M06 gives InPO4 (space group Cmmm) (+1.8% shear strain between [010] and [100]) a calculated E_gap of 3.61 eV. In experiments on unstrained InPO4 (Cmcm), the band gap is 3.8 eV.